crystal  case  method  ⟨d(O–Ga)⟩ over 3 Ga neighbors of the defect O [Å]
wurtzite GaN  oxygen interstitial (O(i)), C3v-symmetric defect, net charge -2  PBEsol at r2SCAN's lattice  1.901